When CaAuZnGa2 (Imm2) is calculated with r2SCAN meta-GGA, the plasma frequency is 6.15 eV, the rms Fermi velocity is 8.89 ×10⁵ m/s, the resistivity times mean free path is 12.0 ×10⁻¹⁶ Ω m², the lowest plasma frequency is 5.85 eV, the highest plasma frequency is 6.49 eV and the resistivity times mean free path along best axis is 11.7 ×10⁻¹⁶ Ω m².
When cubic La₄MgFe (F4̄3m) is calculated with r2SCAN meta-GGA, the shear modulus is 13.4 GPa, the Young's modulus is 34.9 GPa, the Poisson ratio is 0.30, the density is 5.69 g/cm³, the hydrostatic bulk modulus is 29.1 GPa and the universal anisotropy index is 0.06.
We ran r2SCAN meta-GGA on tetragonal ScHfCu₂ (P4/mmm) and found that its bulk modulus is 110 GPa.
We ran r²SCAN+rVV10 on rhombohedral Na₃MgIn₃Br₈ (R3̄m) and found that its electron mass (in the ab plane) is 0.66 m_e and its electron mass (along c) is 0.54 m_e.
When Y3NiRh (P21/m) is calculated with r2SCAN meta-GGA, the colour CIELAB (L*) is 78, the colour CIELAB (a*) is -1, the colour CIELAB (b*) is 4 and the colour CIELAB (C*) is 4.
When cubic NaLuPd₆O₈ (Pm3̄) is calculated with r2SCAN meta-GGA, the electrons per atom (filled shells, O 2p) is 4.9 and the band centre from the Fermi level (filled shells, O 2p) is -5.04 eV.
When tetragonal LaY₄Ag (P4/mmm) is calculated with r2SCAN meta-GGA, the energy of formation is -0.08 eV per atom.
We ran r²SCAN+rVV10 on orthorhombic GeSbTe (Pnna) and found that its hole density of states mass is 3.0 m_e, its effective density of valence states at 300 K is 1.3e+20 per cm³ and its distance to the next valence band is 0.00 eV.
We ran r2SCAN meta-GGA on Ti3RhPtIn3 (P-6) and found that its log moment slope with log volume is 2.37 and its hydrostatic bulk modulus is 133 GPa.
When tetragonal Pd₁₅Cu₄Au (P4/mmm) is calculated with r2SCAN meta-GGA, the absorption of a small sphere in water (400 to 700 nm) is 17 μm²/μm³ and the absorption of a small sphere in water (700 to 1350 nm) is 3.5 μm²/μm³.
We ran r²SCAN+rVV10 on Cs2Pd2Au (R-3m) and found that its permittivity at 633 nm (ε1) is -1.5 and its permittivity at 633 nm (ε2) is 4.5.
When trigonal Ba₃YFe₂O₉ (P3̄m1) is calculated with r²SCAN+U (remark: metallic, and in good metals electrons carry most of the heat), the bulk over shear modulus is 1.75, the longitudinal sound speed is 6.05 km/s, the transverse sound speed is 3.45 km/s, the mean sound speed is 3.83 km/s, the Debye temperature is 479 K and the minimum lattice thermal conductivity is 1.3 W/(m K).
We ran r2SCAN meta-GGA on orthorhombic NbPt₅ (Cmmm) and found that its energy of formation is -0.52 eV per atom.
When rhombohedral K₂CdGeBr₆ (R3) is calculated with r²SCAN+rVV10 shifted to the HSE06 gap, the refractive index at long wavelengths is 2.07, the electronic permittivity is 4.27, the refractive index at 589 nm is 2.20, the birefringence at long wavelengths is 0.024, the birefringence at 589 nm is 0.023 and the onset of direct absorption at 1 per μm is 3.10 eV.
We ran r²SCAN+rVV10 on monoclinic RhSeF (C2/m) and found that its electrons per atom (filled shells, Rh 4d) is 7.8, its band centre from the valence band top (filled shells, Rh 4d) is -2.00 eV, its electrons per atom (filled shells, Se 4p) is 3.9, its band centre from the valence band top (filled shells, Se 4p) is -3.58 eV, its electrons per atom (filled shells, F 2p) is 5.6 and its band centre from the valence band top (filled shells, F 2p) is -5.23 eV.
We ran r²SCAN+U on orthorhombic RbPaVO₄ (Imma) and found that its electron density of states mass is 11 m_e, its effective density of conduction states at 300 K is 9.6e+20 per cm³, its distance to the next conduction band of its spin is 0.00 eV, its hole mass is 12 m_e, its hole density of states mass is 12 m_e and its effective density of valence states at 300 K is 1.1e+21 per cm³.